Formula  Symmetry  Method  Remark  Result
Sc₄HfN₅(010) slab  Immm  RPBE  on (010), next to Hf, N and Sc  DFT-RPBE N₂ dissociation barrier relative to the adsorbed molecule 3.57 eV; dissociative adsorption barrier of gas-phase N₂ (RPBE) 3.48 eV; RPBE energy of N₂ fragments coadsorbed on neighboring sites 2.53 eV; RPBE transition-state energy for N₂ dissociation 3.475 eV
CoIn7Ga8Al16O48  C2  r2SCANh  -  theoretical band gap 1.68 eV
Na₃CaMnN₃  C2/m  r2SCAN  -  volume per atom 17.3 Å3/atom
MgB₉N  R3̄m  HSE06  -  net magnetization 0.00 μB per atom